Computed values

r2SCAN+rVV10 gives Ag3CuI4 (space group I-42m) a nearest neighbours (Cu–I) of 2.59 Å and a nearest neighbours (Ag–I) of 2.82 Å.
r²SCAN gives MgZr₅In₆ (space group C2/m, monoclinic) an elastic constant (C11) of 184 GPa, an elastic constant (C12) of 56.7 GPa, an elastic constant (C13) of 39.8 GPa, an elastic constant (C22) of 158 GPa, an elastic constant (C23) of 62.1 GPa and an elastic constant (C33) of 175 GPa.